First-principles data

Cu replacing Pt (Cu<sub>Pt</sub>) (site 3 of 4) in tetragonal MoPt<sub>9</sub>In<sub>2</sub> in P4/mmm, #123 (1 out of 18) was studied in HSE06, where its density of states within about 0.4 eV of the Fermi level equals 0.395 states/eV per atom.

A (100)-cut slab of Y<sub>2</sub>Zn<sub>2</sub>Al (about 10 Å thick, orientation given in the ordered crystal's axes, with lanthanum in place of the outermost yttrium) was studied in HSE06, where its theoretical band gap equals 0.00 eV.

A neutral Sn interstitial in Zr6AuSn2 in P31m (27-atom cell, from the pure elements) was studied in rev-vdW-DF2 (remark: doubtful: it includes the strain energy of another functional's geometry), where its defect formation energy equals 2.32 eV.

Within HSE06+D3(BJ), trigonal Sn<sub>2</sub>PtS<sub>3</sub>Se<sub>3</sub> in P3m1, #156 is found to have a theoretical widest gap near the Fermi level of 0.740 eV and a theoretical gap between filled and empty levels of 0.740 eV.

orthorhombic magnesium tetraboride in Pnma, #62 was studied in HSE06, where its theoretical widest gap near the Fermi level equals 0.702 eV and its theoretical gap between filled and empty levels equals 0.702 eV.

Within HSE06, a (11-20)-oriented surface of hexagonal Hf<sub>4</sub>GeC<sub>2</sub>Bi in P-6m2, #187 (thickness t = 5.0 Å) (remark: doubtful: it includes the strain energy of another functional's geometry) is found to have a surface energy of 1.97 J/m².

Within LDA, a neutral Zr vacancy (V<sub>Zr</sub>) (next to 3 C and 3 N) in triclinic Zr<sub>7</sub>C<sub>2</sub>N<sub>5</sub> in P-1, #2 (28-atom host supercell, chemical potentials taken from the elemental phases) (remark: doubtful: it includes the strain energy of another functional's geometry) is found to have a defect formation energy of 6.12 eV.

A (100)-oriented surface of monoclinic PtPd<sub>6</sub>Au<sub>2</sub> in C2/m, #12 (thickness t = 8.3 Å) was studied in HSE06, where its theoretical band gap equals 0.00 eV.

trigonal TlCdCrCl<sub>6</sub> in P312, #149 was studied in r2SCAN+rVV10, where its mean electron mass equals 1.66 electron masses.

Ga replacing Zn (Ga<sub>Zn</sub>) in tetragonal AgZn<sub>2</sub>AlS<sub>4</sub> in I-42m, #121 (1 out of 8) was studied in r²SCAN, where its lattice constant a equals 5.573 Å, its lattice constant c equals 10.64 Å, its mean distance from the doped site to its 4 nearest neighbours equals 2.461 Å and its change in volume per atom equals 1.365 %.

A neutral Sn vacancy (V<sub>Sn</sub>) (site 1 of 2) in monoclinic Fe<sub>3</sub>Sn<sub>4</sub> in C2/m, #12 (Fe-rich case, periodic cell with 28 atoms) was studied in PBEsol, where its defect formation energy equals 2.41 eV.

Pb substituting for Mg in post-perovskite MgGeO3 in Cmcm (1 in 6) was studied in SCAN+rVV10 (remark: doubtful: it includes the strain energy of another functional's geometry), where its substitution energy equals 6.08 eV.

trigonal LaAgCdP<sub>2</sub> in P3m1, #156 was studied in HSE06, where its theoretical widest gap near the Fermi level equals 1.173 eV and its theoretical gap between filled and empty levels equals 1.173 eV.

Within PBEsol, a (001)-oriented surface of orthorhombic YAl in Cmcm, #63 (thickness t = 6.6 Å) is found to have a density of states within about 0.2 eV of the Fermi level of 0.710 states/eV per atom.

Within PBEsol, the (110) surface of InAlS2 in C2/m (15.2 Å film) is found to have a mean distance to the nearest neighbour of 2.345 Å, a distance between the film's outermost nuclei of 14.13 Å and a shortest distance between two atoms of 2.143 Å.

A neutral Si interstitial in BaAu6Si8 in R-3 (30-atom cell) was studied in r²SCAN, where its density of states within about 0.4 eV of the Fermi level equals 0.295 states/eV per atom.